Task: estimate the DFT (PBE) result for W3Ta (P2/m).
Answer: formation enthalpy -0.08 eV per atom

Task: estimate the WC result for PdNi (R-3m) (+2% biaxial strain in the (0001) plane, other dimensions held).
Answer: computed E_gap 0.00 eV

Q: What does DFT (LDA) give for GeSb₂S₄ (R3m) (remark: doubtful: the gap is so narrow that the bands may be inverted)?
A: The hole eff. mass (directional harmonic avg.) is 0.170 m0.

Task: estimate the MACE-MPA-0 (machine-learned potential) result for Co₅PdNi (Cm) (+1% equibiaxial strain in (001)).
Answer: energy relative to the unstrained structure 2.081 meV per atom and average in-plane normal stress (+ tensile, − compressive) 2.790 GPa